- Ru self-diffusion along the coincidence interface of Ru(0001) with Ti-terminated TiN(111), matched at 16:13 surface cells, rotated by 13.9°, TiN strained by 0.3% and 0.3%: RPBE (remark: the same calculation in r2SCAN missed its lab check; an idealized interface) V_Ru formation energy 1.58 eV, energy of formation of a Ru self-interstitial 4.14 eV